DFT results

Br6 Cs1 Pb2 Rb1 [Pmn21, orthorhombic] / HISS (remark: doubtful: it includes the strain energy of another functional's geometry) / energy of mixing from CsPbBr3 and RbPbBr3 in the Pnma structure: 0.167 meV/atom